Task: estimate the transition-state theory on PBEsol with r2SCAN+rVV10's prefactor result for a lone Rh adatom at a step of Au(100) whose edge runs along a close-packed row (remark: the same calculation in r2SCAN+rVV10 missed its lab check on barriers; a lower route may have been missed; the adatom is metastable, as it's lower once it enters or rearranges the surface; functionals disagree on its spin).
Answer: hopping rate per path for step descent at 25 °C 1.1e-15 s⁻¹, hopping rate per path for step descent at 100 °C 3.8e-10 s⁻¹, hopping rate per path for step descent at 250 °C 0.00079 s⁻¹ and hopping rate per path for step descent at 400 °C 2.5 s⁻¹

Task: estimate the RPBE//r2SCAN+rVV10 result for the ligand transfer F* + TaCl5 → Cl* + TaFCl4, which hands Cl to a top La atom (originally bonded to 9 F) on (0001)-oriented LaF3 surface (lateral cell area of 1.33 nm²) (remark: r2SCAN+rVV10 missed its lab check on barriers; a higher saddle may lie on the way; a lower path may exist; other bonds change too; the saddle may be that of another motion).
Answer: activation energy from the adsorbed state 0.19 eV, transition-state energy vs. reactants at infinite separation 0.07 eV, activation energy of the reverse reaction, measured from the adsorbed products 0.59 eV and largest cumulative energy rise from any state to a later one on the reaction and desorption pathway 0.27 eV

Task: estimate the rev-vdW-DF2 result for the band of the bend of OH bonded to Si (mixed with the Si-O stretch of OH bonded to Si; motion of the slab's own bonds; one mode per cell) at the reacting site before the step O-SiMe3* + SiH2Cl2 → O-SiH2Cl* + SiMe3Cl (earlier: SiMe3(NMe2) binds at O-H and loses NMe2 as HNMe2) on (101) surface of α-cristobalite SiO2 with 4.9 Q³ silanols/nm² (lateral cell size 1.6 nm²) (remark: such values missed their lab check in r2SCAN+rVV10).
Answer: harmonic frequency ω 974 cm⁻¹

Task: estimate the HSE06 on r2SCAN geometries result for an O atom (bonded to 3 In; 3.99 Å from the defect) at an O vacancy holding one H (charge -1; as H on metal; the missing O was bonded to 3 In; nearest metals In at 1.8 Å, In at 2.1 Å, In at 2.7 Å, In at 3.5 Å and In at 3.6 Å) in amorphous In-Zn oxide (In:Zn = 2:1) (remark: such values missed their lab check; a learned potential made the glass; it may ionize in a larger cell; metals trap two of the electrons, and in HSE06 such forms are almost never as stable as charge +1).
Answer: ¹⁷O C_Q 3.87 MHz

Task: estimate the r2SCAN+rVV10 result for the reaction H2O → OH* + H* (dissociative adsorption) on bare monoclinic HfO2(-111) (1.31 nm² cell).
Answer: change in the supercell's outward dipole moment upon forming the adsorbed products from the surface before the step 0.06 e Å

Task: estimate the r2SCAN-D4/SMD//B3LYP-D4 with 12 explicit outer waters result for [Ce(HO2)2(H2O)5]²⁺(aq) ⇌ [Ce(HO2)(O2)(H2O)5]⁺(aq) + H⁺(aq) (ligand, in any protonation state: peroxide) (remark: the same calculation in ωB97M-V/SMD missed its lab check; the method's mean absolute error on like measurements is 2.6 log units).
Answer: acid ionization constant (pK_a) at 25 °C -1.3

Q: What does optB88-vdW//rev-vdW-DF2 give for the reaction Ti(N(CH3)2)2Cl2* → Ti(CH3NCH2)(N(CH3)2)Cl2* + H* on Si-terminated C54-TiSi2(111) precovered with 7.3 CH3 per nm² (simulation cell of 1.36 nm² in the surface plane) (remark: the same calculation in rev-vdW-DF2 missed its lab check on clean surfaces' barriers; the layer has a lower arrangement that the search missed; the surface itself rearranges; counts from the reactant's rearranged layer; may include a further rebuilding of the surface; it binds differently on the clean surface)?
A: The ETS(covered) − ETS(clean), both relative to the gas phase is 1.38 eV.

Q: What does r²SCAN give for polar orthorhombic (Pca21) HfO2 with uncompensated vacancies on 1.56% of the O sites ((001) film at 0% biaxial strain, Hf32O63 cell, uniform polarization reversal with oxygen crossing the cation planes, through Pbcm) (remark: the same calculation in r2SCAN+rVV10 missed its lab check; real films switch at far lower fields)?
A: The intrinsic coercive field from max. dE/dP along the path, forward switching is 18.3 MV/cm and the intrinsic coercive field from max. dE/dP along the path, backward switching is 18.3 MV/cm.

Q: What does HSE06 give for interstitial Ni in Zn4SeS3 (P-43m) (an ordered alloy)?
A: The r_min(Ni–S), charge state q = +2 is 2.56 Å, the r_min(Ni–S), charge state q = +1 is 2.33 Å and the r_min(Ni–S), charge state q = 0 is 2.23 Å.

Q: What does PBE0-D3(BJ) on r2SCAN+rVV10 geometries give for the reaction La-O + HCl → La-Cl + H-O of one molecule with one La-O bond in vitreous La2Hf2O7 (at a representative 2.55 Å La–O bond, with the attacked La coordinated by 8 O, and the leaving O by 1 Hf and 3 La at 101°, 111° and 115° to that bond) (remark: a learned potential made the glass)?
A: The calculated E_LUMO − E_HOMO at Γ for the starting cell without the molecule is 5.87 eV.

Q: What does PBEsol ΔSCF on HSE06 geometries give for a Zr atom (bonded to 6 O at 2.01 to 2.18 Å; 2.7 Å from the defect's centre; 3.0 Å into the amorphous ZrO2 from the interface) at interstitial H (charge +1; 4.1 Å into the amorphous ZrO2 from the interface) in a stack of amorphous ZrO2 on amorphous Al2O3 (remark: atoms' shifts narrowly missed their lab check; one small model of the interface)?
A: The Zr 3d binding energy shift relative to the average inside the defect-free amorphous ZrO2 is 0.08 eV, the Zr 3d ΔBE (initial-state part, ref. mean BE inside a-ZrO2 without the defect) is -0.05 eV and the total minus initial-state Zr 3d BE shift, both measured from the mean line inside the amorphous ZrO2 with the defect absent is 0.13 eV.

Q: What does LAK ΔSCF on r2SCAN geometries give for an O atom (of a hydroxyl; neighbours Zn at 2.01 Å (which has 4 O), Zn at 2.06 Å (4 O), In at 2.17 Å (5 O); H at 0.999 Å; 1.0 Å from the defect) at an O vacancy holding two H (charge +2; as one H on metal and a hydroxyl; the missing O was bonded to 4 Zn; nearest metals Zn at 1.9 Å, Zn at 2.0 Å, Zn at 2.2 Å, Zn at 2.4 Å and Zn at 2.7 Å) in indium zinc oxide (amorphous, 1 In per 5 Zn) (remark: a learned potential made the glass; without the cell's charged background, about 0.2 eV higher per unit of positive charge)?
A: The O 1s XPS binding energy shift vs. the mean over O atoms in the defect-free film is 1.64 eV.

Q: What does ωB97X-D3(BJ) give for the transition state of the gas-phase protolysis MnCp2 + HCOOH → Mn(HCOO)Cp + CpH (sextet path)?
A: The modulus of the imaginary frequency ω‡ is 1294 cm⁻¹, the sum of Hirshfeld charges on the atoms of the first reactant is 0.10 e and the α minus β electron population on the first reactant's atoms is 4.91.

Q: What does HSE06 give for antisite Si on the Hf sublattice neighboring the O vacancy in hafnon (hafnium orthosilicate) (charge +1, spin 1/2, about Cs symmetry, nucleus: O with 1 Si at 1.62 Å and 2 Hf at 2.12 to 2.28 Å, 1.62 Å from the atom with the most spin, mean of 2 alike) (remark: this charge is never the stable one)?
A: The ¹⁷O principal hyperfine coupling constant (smallest in magnitude) is -24.3 MHz, the intermediate-magnitude principal value of the ¹⁷O hyperfine tensor is -25.0 MHz, the ¹⁷O principal hyperfine coupling constant (largest in magnitude) is -52.8 MHz and the core-polarization contribution to the ¹⁷O isotropic hyperfine coupling constant is 7.07 MHz.

Task: estimate the HSE06 ΔSCF on r2SCAN+rVV10 geometries result for an F atom (bonded to C, and to Zr of the surface; one of 2 alike) of intact adsorbed octafluorocyclobutane on bare (-111) surface of monoclinic ZrO2 (coverage 0.75 × 10¹⁴ cm⁻²) (remark: its lab check passed, but had no case like this).
Answer: BE(F 1s) relative to E_vac of the surface prior to adsorption (single-line experimental calibration) 694.19 eV

Task: estimate the DD-PBE0 on HSE06 geometries result for a Tc dopant on an Al site in wurtzite aluminum nitride (P63mc, #186) (charge +1, spin 1/2, about Cs symmetry, nucleus: Al with 4 N at 1.87 to 1.92 Å, 2.97 Å from the atom with the most spin, mean of 2 alike) (remark: the isotropic part lacks core polarization).
Answer: isotropic hyperfine parameter a for ²⁷Al 6.78 MHz and ²⁷Al anisotropic hyperfine constant b (A∥ = a + 2b) 0.89 MHz

Q: What does r2SCAN ΔSCF on HSE06 geometries give for an added O atom (bonded to 1 H at 0.96 Å and 1 Si at 1.62 Å with an angle of 118°; 2.7 Å into the amorphous SiO2 from the interface) at a Si dangling bond (backed by three O) with added OH (charge 0; 2.6 Å into the amorphous SiO2 from the interface) in a stack of SiO2 on Si(001) (remark: atoms' shifts narrowly missed their lab check; one small model of the interface)?
A: The O 1s binding energy shift relative to the average inside the defect-free amorphous SiO2 is 0.27 eV.

Task: estimate the r²SCAN result for a Zn atom (bonded to 4 O; 3.81 Å from the defect) at an O vacancy holding two H (charge 0; as two H on metals; the missing O was bonded to 4 In; nearest metals In at 2.2 Å, In at 2.3 Å, In at 2.4 Å, In at 2.8 Å and Zn at 3.0 Å) in amorphous InGaZnO_x (In/Ga/Zn molar ratio 2/1/3) (remark: such values missed their lab check; a learned potential made the glass).
Answer: ⁶⁷Zn quadrupolar coupling constant C_Q 27.4 MHz and asymmetry parameter η of the electric field gradient tensor 0.79

Task: estimate the LC-ωPBE-D3(BJ)/SMD//B3LYP-D4 result for the breaking of the Si-N bond by OH⁻(aq) in SiN_x modeled as the cluster Si(NH2)2(OH)-NHSiH3 (6 additional explicit water molecules, 1 M etchant, associative mechanism) (remark: this method missed its lab check).
Answer: complexation free energy at 25 °C (reactant complex minus separated reactants) -4.8 kJ/mol, activation free energy ΔG‡ from the isolated reactants to TS1 at 25 °C (H transfer with formation of the Si-O bond) 52.6 kJ/mol, Gibbs free energy of the first intermediate (adduct) relative to the separated reactants at 25 °C 11.9 kJ/mol, free energy of the hydrogen-transfer transition state TS2 with respect to the isolated reactants at 25 °C 32.1 kJ/mol, free energy of intermediate 2 (an adduct) with respect to the isolated reactants at 25 °C -0.4 kJ/mol and Gibbs free energy of the third intermediate (adduct) relative to the separated reactants at 25 °C -10.5 kJ/mol

Task: estimate the r2SCAN+rVV10 result for one NO molecule in amorphous SiBCN containing 8 atomic percent hydrogen (modeled as Si28B24N54C8H10) (at rest in the lowest-energy site of one cell, centered 2.7 Å from the nearest atom of the pristine glass, shortest contact O–H 2.48 Å) (remark: the glass is a bond-switching model; the search can miss sites where the gas takes an electron or reacts; for the intact gas, which may also react with the glass).
Answer: Bader charge q_mol of the molecule -0.12 e, fraction of the free-molecule spin retained on the molecule 0.96, molecular bond length 1.173 Å, maximum atomic displacement of the glass 0.05 Å and strain energy E_strain of the host glass 0.01 eV

Task: estimate the PBEsol with a finer k-mesh on r2SCAN+rVV10 geometries result for a shorted capacitor of polar (Pca21) Hf0.5Zr0.5O2 (001) between W(111) electrodes (8 cation planes thick, ordered alloy, bcc W strained to fit the film, abrupt single-domain model, polarization counted from cubic fluorite) (remark: the same calculation in HSE06 missed its lab check; the electrode is strained by up to 6.7%).
Answer: n-type SBH (polarization into the interface) 2.09 eV and hole barrier Φh at the interface with positive bound polarization charge 1.97 eV

Task: estimate the r2SCAN+rVV10//rev-vdW-DF2 result for the reaction HI* → H* + I* on Mo(110) precovered with 1.1 PhMe per nm² (simulation cell of 1.75 nm² in the surface plane) (remark: the same calculation in rev-vdW-DF2 missed its lab check on clean surfaces' barriers; the clean surface was searched harder than the layer; the clean surface's cell may differ in width; the clean surface's value is doubtful).
Answer: ETS(covered) − ETS(clean), both relative to the gas phase 0.09 eV

Q: What does DLPNO-CCSD(T)/CBS//B3LYP-D4 plus ωB97M-V/SMD solvation give for the aqueous reaction NH2OH + Ge(OH)(SiH3)3 → Ge(OH)(ONH2)(SiH3)2 + SiH4 (undissociated molecules at 1 mol/L in pure water, no explicit solvent) (remark: checked against only a few measurements)?
A: The Gibbs free energy change for the reaction at 25 °C is -15.0 kJ/mol.

Q: What does r2SCAN+rVV10//rev-vdW-DF2 give for Sc(MeCp)3 adsorbed on Al/Sc-terminated Al3Sc(111) precovered with 6.9 H per nm² (simulation cell of 2.03 nm² in the surface plane) (remark: the same calculation in rev-vdW-DF2 missed its lab check on clean surfaces; the surface itself rearranges; the search may have missed a lower arrangement of the layer)?
A: The binding energy to the surface (negative if bound) is -1.12 eV and the E_ads − E_ads(clean surface), positive if weaker is 0.52 eV.

Task: estimate the LAK on r2SCAN geometries result for an O atom (bonded to 1 In and 2 Ga at 1.90 to 2.09 Å) in amorphous In-Ga oxide (In:Ga = 1:2) (defect-free, quenched sample 8) (remark: such values missed their lab check; a learned potential made the glass).
Answer: ¹⁷O C_Q 4.60 MHz

Q: What does HSE06 on r2SCAN geometries give for a Zn atom (bonded to 4 O; 2.56 Å from the defect) at interstitial H (charge +1; as a hydroxyl; nearest metals In at 2.4 Å, Zn at 2.6 Å, In at 2.6 Å, In at 2.9 Å and Ga at 3.0 Å) in amorphous In-Ga-Zn oxide (In:Ga:Zn = 3:1:1) (remark: such values missed their lab check; a learned potential made the glass)?
A: The ⁶⁷Zn quadrupolar coupling constant C_Q is -16.0 MHz.

Q: What does r2SCAN on HSE06 geometries give for a vanadium dopant on a B site in boron nitride (F-43m, #216) (charge 0, spin 1, about Td symmetry, nucleus: V with 4 N at 1.83 Å, part of the defect and with the most spin)?
A: The local spin population from Voronoi analysis is 1.765 electrons.

Q: What does transition-state theory on r2SCAN+rVV10 give for the reaction Ge-H* + WF6 → Ge-F* + WHF5 (ligand's swap with surface hydrogen) on H-terminated Ge(100)-(2×1) with one H per dimer atom (1.28 nm² slab cell) (remark: not checked against measurements; a higher saddle may lie on the way; the products lie above the transition state)?
A: The log10 of the surface reaction rate constant in s⁻¹, starting from the adsorbed state, at 300 °C is 2.8 and the log10 of the surface reaction rate constant in s⁻¹, starting from the adsorbed state, at 400 °C is 4.1.

Task: estimate the r²SCAN result for silicon-doped GaP (F-43m) with a dopant concentration of 7.7×10²⁰ atoms/cm³ (3.12% of the phosphorus replaced) (periodic dopants in the neutral charge state, lattice vectors of the r2SCAN-relaxed undoped host, spin-orbit effects omitted) (remark: the same calculation in HSE06 missed its lab check).
Answer: hole optical effective mass 0.459 m_0 and bare free-carrier plasmon energy 1.52 eV

Q: What does HSE06 on r2SCAN geometries give for an O atom (bonded to 2 Ga and 1 Zn; 3.98 Å from the defect) at an O vacancy (charge 0; the missing O was bonded to 3 Ga; nearest metals Ga at 1.5 Å, Ga at 1.7 Å, Ga at 2.4 Å, Ga at 3.1 Å and Ga at 3.4 Å) in gallium zinc oxide (amorphous, 5 Ga per 1 Zn) (remark: such values missed their lab check; a learned potential made the glass; the sign means little, as η is near 1)?
A: The ¹⁷O C_Q is -5.32 MHz.

Task: estimate the RPBE//rev-vdW-DF2 result for the loss of one H atom from adsorbed CNH2 to the Pt(111) surface, leaving CNH* and H* (remark: not checked against measurements).
Answer: reaction energy with each species adsorbed separately 0.65 eV

Task: estimate the RPBE//rev-vdW-DF2 result for the reaction SiH2Cl2* → SiHCl2* + H* on Si-terminated PtSi(011) (axes b < a < c) precovered with 3.8 CH2CHCH2 per nm² (simulation cell of 1.58 nm² in the surface plane) (remark: not checked against measurements).
Answer: reaction energy with each species adsorbed separately -0.59 eV